Formula & Symmetry & Case & Method & Remark & Principal ⁵¹V hyperfine coupling constant of smallest magnitude [MHz] & Intermediate-magnitude principal value of the ⁵¹V hyperfine tensor [MHz] & Strongest principal component of the vanadium-51 hyperfine coupling [MHz] & Isotropic hyperfine coupling of vanadium-51 due to core polarisation [MHz] \\
\hline
4H-carborundum & #186 & S replacing C neighboring vanadium replacing Si, 4H polytype, charge 0, spin 3/2, on the quasi-cubic site of C and the quasi-cubic site of Si, about Cs symmetry, nucleus: V with 4 C at 2.02 to 2.49 Å and 1 S at 2.30 Å, part of the defect and with the most spin & HSE06 & transition-metal guests' couplings missed their lab check; the orbital term is left out, and may be large & -63.3 & -67.9 & -86.0 & -180 \\